| Formula | Space group | System | Method | Remark | Biaxial strain coefficient of the formation energy ((001) plane, tensile strain positive) in charge state +1, Fermi energy at the valence-band maximum [meV/%] | ∂E_form/∂ε for [100] uniaxial loading with free lateral relaxation, tensile strain positive, charge +1, Fermi energy at the VBM [meV/%] |
|---|---|---|---|---|---|---|
| β-Ga2O3 | C2/m | Be on Ga's site next to Sn on Ga's site, in its lowest form at each charge | HSE06 | the supercell may bias an open shell's anisotropy; not checked against measurements | 41 | 16 |